{"formula": "Si(100)-(2×1), with one H on each dimer atom, after adsorbing 5.1 HF per nm²", "case": "1.18 nm² cell", "xc": "r2SCAN+rVV10", "remark": "a rebuilt layer, which a real surface needn't reach", "mean Bader charge before the modification, lifted surface Si bonded to 2 H of the added atoms [e]": 0.68, "average length of the intact Si–Si back bonds before surface modification, for a lifted surface Si that binds 2 added H [angstrom]": 2.408, "average length of the intact Si–Si back bonds after surface modification, for a lifted surface Si bonded to 2 added H [angstrom]": 2.344}
{"formula": "hydroxylated anatase TiO2(001), with 4.7 terminal OH per nm², after replacing 0.8 OH per nm² by Br", "case": "1.28 nm² cell", "xc": "r2SCAN+rVV10", "remark": "a rebuilt layer, which a real surface needn't reach", "average Bader charge, before surface modification, on surface Ti atoms that receive 1 added Br [e]": 2.31, "mean Bader charge of surface Ti bonded to 1 added Br, after modification [e]": 2.24, "avg. Ti-O back bond length, surface before modification, intact bonds, surface Ti with 1 added Br [angstrom]": 1.977, "final mean length of surviving Ti–O back bonds at surface Ti coordinated by 1 added Br [angstrom]": 1.954}
{"formula": "initially bare AlN(10-10), after adsorbing 1.1 HBr per nm²", "case": "0.93 nm² cell", "xc": "r2SCAN+rVV10", "average Bader charge, before surface modification, on surface N atoms that receive 1 added H [e]": -2.42, "mean Bader charge of surface N bonded to 1 added H, after modification [e]": -2.06, "avg. N-Al back bond length, surface before modification, intact bonds, surface N with 1 added H [angstrom]": 1.804, "final mean length of surviving N–Al back bonds at surface N coordinated by 1 added H [angstrom]": 1.891}
{"formula": "clean (110) surface of GaAs following HF adsorption to a coverage of 8.9 molecules/nm²", "case": "1.35 nm² surface cell", "xc": "r2SCAN+rVV10", "average Bader charge, before surface modification, on surface As atoms that receive 1 added H [e]": -0.63, "mean Bader charge of surface As bonded to 1 added H, after modification [e]": -0.30, "avg. As-Ga back bond length, surface before modification, intact bonds, surface As with 1 added H [angstrom]": 2.435, "final mean length of surviving As–Ga back bonds at surface As coordinated by 1 added H [angstrom]": 2.450}
{"formula": "monolayer MoS2, after replacing 11.5 S per nm² by 2 O each", "case": "1.40 nm² cell", "xc": "r2SCAN+rVV10", "remark": "a rebuilt layer, which a real surface needn't reach", "average Bader charge, before surface modification, on surface Mo atoms that receive 2 added O [e]": 1.33, "mean Bader charge of surface Mo bonded to 2 added O, after modification [e]": 2.04, "avg. Mo-S back bond length, surface before modification, intact bonds, surface Mo with 2 added O [angstrom]": 2.403, "final mean length of surviving Mo–S back bonds at surface Mo coordinated by 2 added O [angstrom]": 2.242}
{"formula": "clean Ir(111) surface after uptake of 11.8 Cl atoms/nm²", "case": "0.76 nm² surface cell", "xc": "r2SCAN+rVV10", "remark": "a rebuilt layer, which a real surface needn't reach", "average Bader charge, before surface modification, on surface Ir atoms that receive 1 added Cl [e]": -0.07, "mean Bader charge of surface Ir bonded to 1 added Cl, after modification [e]": 0.17, "average initial length of the Ir–Ir back bonds left unbroken by the modification, for surface Ir atoms that bond to 1 added Cl [angstrom]": 2.698, "post-modification average Ir–Ir back-bond distance (unbroken bonds) at surface Ir sites with 1 added Cl [angstrom]": 2.696}
{"formula": "initially bare TiN(100) with 11.2 N per nm² removed and 2 O put in place of each", "case": "0.71 nm² surface cell", "xc": "r2SCAN+rVV10", "remark": "a rebuilt layer, which a real surface needn't reach", "average Bader charge, before surface modification, on surface Ti atoms that receive 1 added O [e]": 1.78, "mean Bader charge of surface Ti bonded to 1 added O, after modification [e]": 1.95, "avg. Ti-N back bond length, surface before modification, intact bonds, surface Ti with 1 added O [angstrom]": 2.110, "final mean length of surviving Ti–N back bonds at surface Ti coordinated by 1 added O [angstrom]": 2.116}
{"formula": "initially bare α-quartz SiO2(0001), closed by siloxane bridges, after adsorbing 3.5 HF per nm²", "case": "1.44 nm² cell", "xc": "r2SCAN+rVV10", "remark": "a rebuilt layer, which a real surface needn't reach", "mean Bader charge before the modification, lifted surface O bonded to 1 H of the added atoms [e]": -1.67, "post-modification mean Bader charge, lifted surface O bonded to 1 added H [e]": -1.43, "average length of the intact O–Si back bonds before surface modification (lifted surface O bonded to 1 added H) [angstrom]": 1.608, "average length of the intact O–Si back bonds after surface modification (lifted surface O bonded to 1 added H) [angstrom]": 1.609}
{"formula": "H-covered amorphous InGaZnO4 (12.0 H/nm², initially bare)", "case": "1.16 nm² surface cell", "xc": "r2SCAN+rVV10", "remark": "a rebuilt layer, which a real surface needn't reach; one patch of a glass that a learned potential made", "average Bader charge, before surface modification, on surface O atoms that receive 1 added H [e]": -1.27, "mean Bader charge of surface O bonded to 1 added H, after modification [e]": -1.28, "mean length of the intact back bonds to Ga, Zn before the modification (surface O bonded to 1 H of the added atoms) [Å]": 1.872, "mean length of the intact back bonds to Ga, Zn after the modification (surface O bonded to 1 H of the added atoms) [Å]": 1.954}
{"formula": "clean Al(110) surface after uptake of 2.2 O atoms/nm²", "case": "0.90 nm² surface cell", "xc": "r2SCAN+rVV10", "average Bader charge, before surface modification, on surface Al atoms that receive 1 added O [e]": -0.07, "mean Bader charge of surface Al bonded to 1 added O, after modification [e]": 0.61, "average initial length of the Al–Al back bonds left unbroken by the modification, for surface Al atoms that bond to 1 added O [angstrom]": 2.789, "post-modification average Al–Al back-bond distance (unbroken bonds) at surface Al sites with 1 added O [angstrom]": 2.807}
{"formula": "4H-SiC(0001), with one H on each top Si atom, after adsorbing 24.4 O per nm²", "case": "0.98 nm² surface cell", "xc": "r2SCAN+rVV10", "remark": "a rebuilt layer, which a real surface needn't reach; on the hexagonally stacked one of this polytype's two terraces", "average Bader charge, before surface modification, on surface Si atoms that receive 1 added O [e]": 2.89, "mean Bader charge of surface Si bonded to 1 added O, after modification [e]": 3.02, "avg. Si-C back bond length, surface before modification, intact bonds, surface Si with 1 added O [angstrom]": 1.885, "final mean length of surviving Si–C back bonds at surface Si coordinated by 1 added O [angstrom]": 1.876}
{"formula": "clean (110) surface of InP following HCl adsorption to a coverage of 6.1 molecules/nm²", "case": "1.47 nm² surface cell", "xc": "r2SCAN+rVV10", "remark": "a rebuilt layer, which a real surface needn't reach", "mean Bader charge before the modification, lifted surface P bonded to 2 H of the added atoms [e]": -0.82, "post-modification mean Bader charge, lifted surface P bonded to 2 added H [e]": 0.78, "average length of the intact P–In back bonds before surface modification (lifted surface P bonded to 2 added H) [angstrom]": 2.509, "average length of the intact P–In back bonds after surface modification (lifted surface P bonded to 2 added H) [angstrom]": 2.600}
{"formula": "bare RuAl(110) following fluorine adsorption, 1.0 × 10¹⁴ cm⁻² F added", "case": "1.00 nm² surface cell", "xc": "r2SCAN+rVV10", "remark": "r2SCAN+rVV10's magnetism here may be an artefact", "average Bader charge, before surface modification, on surface Al atoms that receive 1 added F [e]": 1.72, "mean Bader charge of surface Al bonded to 1 added F, after modification [e]": 2.10, "avg. Al-Ru back bond length, surface before modification, intact bonds, surface Al with 1 added F [angstrom]": 2.574, "final mean length of surviving Al–Ru back bonds at surface Al coordinated by 1 added F [angstrom]": 2.619}
{"formula": "originally adsorbate-free amorphous HfO2 following oxygen-to-fluorine exchange (2.5 O removed per nm², 2 F added per O removed)", "case": "1.20 nm² surface cell", "xc": "r2SCAN+rVV10", "remark": "a rebuilt layer, which a real surface needn't reach; one patch of a glass that a learned potential made", "average Bader charge, before surface modification, on surface Hf atoms that receive 1 added F [e]": 2.67, "mean Bader charge of surface Hf bonded to 1 added F, after modification [e]": 2.73, "avg. Hf-O back bond length, surface before modification, intact bonds, surface Hf with 1 added F [angstrom]": 2.148, "final mean length of surviving Hf–O back bonds at surface Hf coordinated by 1 added F [angstrom]": 2.140}
{"formula": "fluorinated monoclinic-phase ZrO2(-111) in a rearranged configuration carrying F, with O atoms replaced at an areal density of 2.3 nm⁻², each by 2 F", "case": "1.33 nm² surface cell", "xc": "r2SCAN+rVV10", "remark": "a rebuilt layer, which a real surface needn't reach", "mean Bader charge before the modification, lifted surface Zr bonded to 3 F of the added atoms [e]": 2.78, "post-modification mean Bader charge, lifted surface Zr bonded to 3 added F [e]": 2.88, "mean length of the intact back bonds to F before the modification (lifted surface Zr bonded to 3 F of the added atoms) [Å]": 2.151, "mean length of the intact back bonds to F after the modification (lifted surface Zr bonded to 3 F of the added atoms) [Å]": 2.109}
{"formula": "initially bare Cu(110), after adsorbing 11.2 Br per nm²", "case": "0.72 nm² cell", "xc": "r2SCAN+rVV10", "remark": "a rebuilt layer, which a real surface needn't reach", "mean Bader charge before the modification, lifted surface Cu bonded to 4 Br of the added atoms [e]": 0.00, "post-modification mean Bader charge, lifted surface Cu bonded to 4 added Br [e]": 0.62}
{"formula": "wurtzite ZnO(0001) hydroxylated with 5.6 bridging OH per nm², after adsorption of 7.4 HCl per nm²", "case": "1.08 nm² surface cell", "xc": "r2SCAN+rVV10", "remark": "a rebuilt layer, which a real surface needn't reach; the polar slab has an unscreened field", "average Bader charge, before surface modification, on surface Zn atoms that receive 1 added Cl [e]": 1.30, "mean Bader charge of surface Zn bonded to 1 added Cl, after modification [e]": 1.32, "avg. Zn-O back bond length, surface before modification, intact bonds, surface Zn with 1 added Cl [angstrom]": 2.018, "final mean length of surviving Zn–O back bonds at surface Zn coordinated by 1 added Cl [angstrom]": 2.052}
{"formula": "Si0.5Ge0.5(100)-(2×1), with one H on each dimer atom, after replacing 3.3 H per nm² by Cl", "case": "1.23 nm² surface cell", "xc": "r2SCAN+rVV10", "remark": "one random arrangement of the alloy", "average Bader charge, before surface modification, on surface Si atoms that receive 1 added Cl [e]": 0.86, "mean Bader charge of surface Si bonded to 1 added Cl, after modification [e]": 0.85, "pre-modification mean length of intact back-bonds to Ge and Si at surface Si sites that receive 1 added Cl [angstrom]": 2.398, "modified-surface average length of uncleaved back bonds to germanium and silicon, for surface silicon bound to 1 of the introduced chlorine atoms [angstrom]": 2.400}
{"formula": "clean Mo(100) surface after uptake of 10.1 Cl atoms/nm²", "case": "0.79 nm² surface cell", "xc": "r2SCAN+rVV10", "remark": "r2SCAN+rVV10's magnetism here may be an artefact", "average Bader charge, before surface modification, on surface Mo atoms that receive 2 added Cl [e]": -0.10, "mean Bader charge of surface Mo bonded to 2 added Cl, after modification [e]": 0.51, "average initial length of the Mo–Mo back bonds left unbroken by the modification, for surface Mo atoms that bond to 2 added Cl [angstrom]": 2.713, "post-modification average Mo–Mo back-bond distance (unbroken bonds) at surface Mo sites with 2 added Cl [angstrom]": 2.847}
{"formula": "bare NiAl(110) following bromine adsorption, 13.0 × 10¹⁴ cm⁻² Br added", "case": "0.92 nm² surface cell", "xc": "r2SCAN+rVV10", "remark": "a rebuilt layer, which a real surface needn't reach", "mean Bader charge before the modification, lifted surface Al bonded to 4 Br of the added atoms [e]": 1.51, "post-modification mean Bader charge, lifted surface Al bonded to 4 added Br [e]": 2.36}
{"formula": "β-Si3N4(10-10) (bare starting surface) after loss of 0.8 N/nm² and uptake of 3 Cl per N lost", "case": "1.32 nm² surface cell", "xc": "r2SCAN+rVV10", "remark": "a rebuilt layer, which a real surface needn't reach", "average Bader charge, before surface modification, on surface Si atoms that receive 1 added Cl [e]": 3.12, "mean Bader charge of surface Si bonded to 1 added Cl, after modification [e]": 3.18, "avg. Si-N back bond length, surface before modification, intact bonds, surface Si with 1 added Cl [angstrom]": 1.644, "final mean length of surviving Si–N back bonds at surface Si coordinated by 1 added Cl [angstrom]": 1.734}
{"formula": "hydroxylated (0001) surface of α-Al2O3 (15.3 bridging OH per nm²) after OH-to-Cl exchange of 10.2 per nm²", "case": "1.37 nm² surface cell", "xc": "r2SCAN+rVV10", "remark": "a rebuilt layer, which a real surface needn't reach", "mean Bader charge before the modification, lifted surface Al bonded to 3 Cl of the added atoms [e]": 2.60, "post-modification mean Bader charge, lifted surface Al bonded to 3 added Cl [e]": 2.50}
{"formula": "clean Ru(0001) surface after uptake of 5.3 H atoms/nm²", "case": "0.76 nm² surface cell", "xc": "r2SCAN+rVV10", "average Bader charge, before surface modification, on surface Ru atoms that receive 1 added H [e]": -0.06, "mean Bader charge of surface Ru bonded to 1 added H, after modification [e]": 0.04, "average initial length of the Ru–Ru back bonds left unbroken by the modification, for surface Ru atoms that bond to 1 added H [angstrom]": 2.656, "post-modification average Ru–Ru back-bond distance (unbroken bonds) at surface Ru sites with 1 added H [angstrom]": 2.660}
{"formula": "clean W(110) surface after uptake of 28.3 F atoms/nm²", "case": "0.85 nm² surface cell", "xc": "r2SCAN+rVV10", "remark": "a rebuilt layer, which a real surface needn't reach", "average Bader charge, before surface modification, on surface W atoms that receive 3 added F [e]": -0.07, "mean Bader charge of surface W bonded to 3 added F, after modification [e]": 0.81, "average initial length of the W–W back bonds left unbroken by the modification, for surface W atoms that bond to 3 added F [angstrom]": 2.715, "post-modification average W–W back-bond distance (unbroken bonds) at surface W sites with 3 added F [angstrom]": 2.732}
{"formula": "initially clean Ge(100)-p(2×2) with buckled dimers after adsorption of 6.3 HF molecules per nm²", "case": "1.28 nm² surface cell", "xc": "r2SCAN+rVV10", "remark": "a rebuilt layer, which a real surface needn't reach", "average Bader charge, before surface modification, on surface Ge atoms that receive 1 added H [e]": 0.07, "mean Bader charge of surface Ge bonded to 1 added H, after modification [e]": 0.35, "average initial length of the Ge–Ge back bonds left unbroken by the modification, for surface Ge atoms that bond to 1 added H [angstrom]": 2.506, "post-modification average Ge–Ge back-bond distance (unbroken bonds) at surface Ge sites with 1 added H [angstrom]": 2.456}
{"formula": "hydroxylated MgO(111), with 13.1 bridging OH per nm², after adsorbing 1.1 HF per nm²", "case": "0.92 nm² cell", "xc": "r2SCAN+rVV10", "remark": "a rebuilt layer, which a real surface needn't reach", "average Bader charge, before surface modification, on surface Mg atoms that receive 1 added F [e]": 1.75, "mean Bader charge of surface Mg bonded to 1 added F, after modification [e]": 1.75, "avg. Mg-O back bond length, surface before modification, intact bonds, surface Mg with 1 added F [angstrom]": 2.068, "final mean length of surviving Mg–O back bonds at surface Mg coordinated by 1 added F [angstrom]": 2.051}
{"formula": "O-covered diamond(100) at 1.0 O atoms/nm², starting from the clean (2×1) symmetric-dimer surface", "case": "1.01 nm² surface cell", "xc": "r2SCAN+rVV10", "remark": "r2SCAN+rVV10's magnetism here may be an artefact", "average Bader charge, before surface modification, on surface C atoms that receive 1 added O [e]": -0.04, "mean Bader charge of surface C bonded to 1 added O, after modification [e]": 0.39, "average initial length of the C–C back bonds left unbroken by the modification, for surface C atoms that bond to 1 added O [angstrom]": 1.469, "post-modification average C–C back-bond distance (unbroken bonds) at surface C sites with 1 added O [angstrom]": 1.508}
{"formula": "reconstruction of the clean β-phase Ga2O3 (010) face, with 5.1 O removed per nm² and 2 F put in place of each", "case": "1.37 nm² surface cell", "xc": "r2SCAN+rVV10", "remark": "a rebuilt layer, which a real surface needn't reach", "average Bader charge, before surface modification, on surface Ga atoms that receive 1 added F [e]": 1.98, "mean Bader charge of surface Ga bonded to 1 added F, after modification [e]": 2.03, "avg. Ga-O back bond length, surface before modification, intact bonds, surface Ga with 1 added F [angstrom]": 1.963, "final mean length of surviving Ga–O back bonds at surface Ga coordinated by 1 added F [angstrom]": 1.939}